Y2SrCl8 (P4/mmm) by vdW-DF-C09 → elastic constant C33 65.96 GPa, elastic constant C44 8.74 GPa, Poisson's ratio (Hill average) 0.321, longitudinal speed of sound in a polycrystal 4.569 km/s, transverse speed of sound in a polycrystal 2.347 km/s, elastic Debye temperature 264.6 K
Au2Rh2Ca4CN (I4/mmm), same cell size and shape as Sr4Rh2Au2CN by DFT (PBEsol) → elastic constant C33 279.3 GPa, elastic constant C44 15.63 GPa, Poisson's ratio (Hill average) 0.243, longitudinal speed of sound in a polycrystal 3.777 km/s, transverse speed of sound in a polycrystal 2.201 km/s, elastic Debye temperature 260.8 K
SnBa2Te3 (P-3m1) by DFT-LDA → elastic constant C33 61.29 GPa, elastic constant C44 37.40 GPa, Poisson's ratio (Hill average) 0.291, longitudinal speed of sound in a polycrystal 3.489 km/s, transverse speed of sound in a polycrystal 1.894 km/s, elastic Debye temperature 188.7 K
PdIr5 (P4/mmm), same cell size and shape as Pt5Pd by DFT (r2SCAN) → elastic constant C33 367.5 GPa, elastic constant C44 147.7 GPa, Poisson's ratio (Hill average) 0.247, longitudinal speed of sound in a polycrystal 4.671 km/s, transverse speed of sound in a polycrystal 2.708 km/s, elastic Debye temperature 361.2 K
PdHf2Sb3 (P-4m2) by DFT (PBEsol) → elastic constant C33 181.8 GPa, elastic constant C44 30.76 GPa, Poisson's ratio (Hill average) 0.343, longitudinal speed of sound in a polycrystal 3.994 km/s, transverse speed of sound in a polycrystal 1.955 km/s, elastic Debye temperature 235.2 K
AlB2-type Ga2Ba by DFT (r2SCAN) → elastic constant C33 75.64 GPa, elastic constant C44 26.30 GPa, Poisson's ratio (Hill average) 0.210, longitudinal speed of sound in a polycrystal 3.890 km/s, transverse speed of sound in a polycrystal 2.357 km/s, elastic Debye temperature 252.8 K
Ge6SnSSe6 (R3m) by DFT (r2SCAN) → elastic constant C33 21.80 GPa, elastic constant C44 26.95 GPa, Poisson's ratio (Hill average) 0.235, longitudinal speed of sound in a polycrystal 3.290 km/s, transverse speed of sound in a polycrystal 1.936 km/s, elastic Debye temperature 221.2 K
AlZn2Hf5 (I4/mmm) by DFT (r2SCAN) → elastic constant C33 134.3 GPa, elastic constant C44 84.94 GPa, Poisson's ratio (Hill average) 0.305, longitudinal speed of sound in a polycrystal 3.969 km/s, transverse speed of sound in a polycrystal 2.102 km/s, elastic Debye temperature 262.2 K
MoZr3C4 (I4/mmm) by DFT (r2SCAN) → elastic constant C33 524.5 GPa, elastic constant C44 165.8 GPa, Poisson's ratio (Hill average) 0.210, longitudinal speed of sound in a polycrystal 8.402 km/s, transverse speed of sound in a polycrystal 5.091 km/s, elastic Debye temperature 726.5 K
Zn2MgO3 (P-3m1) by DFT (PBEsol) → elastic constant C33 314.6 GPa, elastic constant C44 71.03 GPa, Poisson's ratio (Hill average) 0.300, longitudinal speed of sound in a polycrystal 7.020 km/s, transverse speed of sound in a polycrystal 3.755 km/s, elastic Debye temperature 587.1 K
AlMg3Pt4 (I4/mmm) by hybrid DFT (HSE06) → elastic constant C33 216.0 GPa, elastic constant C44 85.83 GPa, Poisson's ratio (Hill average) 0.272, longitudinal speed of sound in a polycrystal 4.611 km/s, transverse speed of sound in a polycrystal 2.582 km/s, elastic Debye temperature 346.1 K
Pt2ZrS3Se3 (P3m1) by r²SCAN+D3(BJ) → elastic constant C33 32.80 GPa, elastic constant C44 20.72 GPa, Poisson's ratio (Hill average) 0.211
NiCaF6 (R-3) by hybrid DFT (HSE06) → elastic constant C33 58.83 GPa, elastic constant C44 33.51 GPa, longitudinal speed of sound in a polycrystal 3.687 km/s, transverse speed of sound in a polycrystal 2.400 km/s, elastic Debye temperature 328.3 K
AgK5As2 (R-3m), same cell size and shape as Rb5AgAs2 by DFT (r2SCAN) → elastic constant C33 34.24 GPa, elastic constant C44 2.49 GPa, Poisson's ratio (Hill average) 0.307, longitudinal speed of sound in a polycrystal 2.628 km/s, transverse speed of sound in a polycrystal 1.387 km/s, elastic Debye temperature 139.4 K
ZnHgCd4Se6 (P3m1) by DFT (r2SCAN) → elastic constant C33 91.35 GPa, elastic constant C44 13.33 GPa, Poisson's ratio (Hill average) 0.365, longitudinal speed of sound in a polycrystal 3.532 km/s, transverse speed of sound in a polycrystal 1.627 km/s, elastic Debye temperature 179.9 K
Ni2Ir7 (P-31m) by DFT (r2SCAN) → elastic constant C33 640.4 GPa, elastic constant C44 162.8 GPa, Poisson's ratio (Hill average) 0.270, longitudinal speed of sound in a polycrystal 5.426 km/s, transverse speed of sound in a polycrystal 3.045 km/s, elastic Debye temperature 423.4 K